Computed values

rev-vdW-DF2 predicts that the reaction SiH3N(CH3)2* → N(CH3)2* + SiH3* on Co/Si-terminated CoSi(100) precovered with 3.4 N(CH3)2 per nm² (1.17 nm² cell) (remark: this method missed its lab check on clean surfaces' barriers; the barrier may be too high, as the path starts above the reactants' lowest state) has an apparent activation energy relative to the gas-phase reactant of 0.29 eV and a coverage-induced shift of the transition-state energy from its clean-surface value, both relative to the gas phase of 1.32 eV.